Compound; Symmetry; Case; Theory; Remark; Surface energy per unit area [J/m2]
CaPtH4; Immm; (100) surface, 3.9 Å film; DFT (LDA); doubtful: it includes the strain energy of another functional's geometry; 0.57
monoclinic Ba2CoB2O6; C2/m, #12; (100) surface, 4.2 Å thick layer; DFT-HSE06; not the ground state; 0.66
tetragonal IrRhCoAl3 intermetallic; P4mm, #99; (110) surface, 6.2 Å thick layer; r2SCAN+rVV10; -; 2.48
tetragonal iron rhodium germanide (FeRh2Ge); I4/mmm, #139; (100) surface, 4.0 Å thick layer; PBEsol+SOC; -; 2.06
Sc2Te3; R-3; (11-20) surface, 14.1 Å film; DFT-HSE06; -; 0.53
rhombohedral MgCu2Zn4 intermetallic; R-3m, #166; (0001) surface, 18.5 Å thick layer; DFT-r2SCAN; -; 1.13
YCoSi; P4/nmm; (100) surface, 3.9 Å film; DFT-PBEsol; -; 1.78
monoclinic Ba3Au4Cu2 intermetallic; C2/m, #12; (010) surface, 9.2 Å thick layer; MACE-MPA-0 (machine-learned potential); -; 0.58
tetragonal La2Ni2In intermetallic; P4/mbm, #127; (100) surface, 7.5 Å thick layer; DFT-PBEsol; -; 1.20
WVO4; Pmn21; (010) surface, 9.4 Å film; rev-vdW-DF2+U; doubtful: it includes the strain energy of another functional's geometry; 1.23
hexagonal PdAg intermetallic; P-6m2, #187; (11-20) surface, 8.4 Å thick layer; DFT-PBEsol; -; 1.61
tetragonal lanthanum platinum gold silicide (LaPtAuSi2); P4/nmm, #129; (100) surface, 12.9 Å thick layer; optB86b-vdW; doubtful: it includes the strain energy of another functional's geometry; 1.53
monoclinic Ge3Se2Te; P21/m, #11; (010) surface, 8.1 Å thick layer; DFT-r2SCAN; doubtful: it includes the strain energy of another functional's geometry; 0.14
tetragonal niobium boride (Nb3B2); P4/mbm, #127; (101) surface, 7.2 Å thick layer; BEEF-vdW; doubtful: it includes the strain energy of another functional's geometry; 3.42
orthorhombic Pd3AuIn intermetallic; Cmcm, #63; (100) surface, 6.9 Å thick layer; DFT-HSE06; doubtful: it includes the strain energy of another functional's geometry; 1.15
hexagonal Ca2Ag intermetallic; P-62m, #189; (10-10) surface, 7.1 Å thick layer; DFT-PBEsol; -; 0.60
tetragonal TiTaWAl intermetallic; P4mm, #99; (110) surface, 6.9 Å thick layer; DFT (LDA); doubtful: it includes the strain energy of another functional's geometry; 2.60
hexagonal Ca2Cu3Zn intermetallic; P63/mmc, #194; (10-10) surface, 9.2 Å thick layer; DFT-PBEsol; -; 0.78
Hf2TiSiC4; P3m1; (11-20) surface, 8.5 Å film; HISS; doubtful: it includes the strain energy of another functional's geometry; 1.69
monoclinic magnesium cadmium telluride (Mg2CdTe3); Cc, #9; (010) surface, 20.5 Å thick layer; PET-OMat-S (machine-learned potential); -; 0.25
cubic sodium radium iridium hydride (NaRaIrH6); F-43m, #216; (110) surface, 8.4 Å thick layer; PET-MAD-S 1.6 (machine-learned potential); doubtful: the cells may differ in a second way, such as a distortion that only some of them made, so their differences needn't come from the stated change; 0.41
tetragonal CuGa2AsTe2; I-4m2, #119; (100) surface, 4.2 Å thick layer; MS0; doubtful: it includes the strain energy of another functional's geometry; 0.41
monoclinic cesium aluminum selenide (CsAlSe2); C2/c, #15; (001) surface, 11.1 Å thick layer; MACE-MPA-0 (machine-learned potential); -; 0.39
rhombohedral Ga2Al2BAs5; R3m, #160; (11-20) surface, 3.9 Å thick layer; WC; doubtful: it includes the strain energy of another functional's geometry; 0.56
hexagonal niobium nickel silicide (Nb2Ni3Si); P63/mmc, #194; (10-10) surface, 8.3 Å thick layer; vdW-DF3-opt2; doubtful: it includes the strain energy of another functional's geometry; 2.69
Pd2Se3; Pbcn; (010) surface, 6.5 Å film; DFT-HSE06; doubtful: it includes the strain energy of another functional's geometry; 0.50
Ca2N2S; C2/c; (010) surface, 3.9 Å film; DFT-PBEsol; -; 0.77
orthorhombic chromium nickel phosphide (CrNiP); Pnma, #62; (001) surface, 6.7 Å thick layer; SevenNet-l3i5 (machine-learned potential); not the ground state; 1.66
hexagonal lanthanum scandium oxide (LaScO3); P-6m2, #187; (11-20) surface, 8.9 Å thick layer; DFT-HSE06; -; 1.76
orthorhombic Hf3NbCN2; Imm2, #44; (010) surface, 6.8 Å thick layer; r2SCAN+SOC; doubtful: it includes the strain energy of another functional's geometry; 1.58
Au2Ag3In2; C2/m; (001) surface, 13.1 Å film; DFT-HSE06; doubtful: it includes the strain energy of another functional's geometry; 0.78
monoclinic Ga4BNP4; Cm, #8; (010) surface, 7.2 Å thick layer; HSE03; doubtful: it includes the strain energy of another functional's geometry; 0.65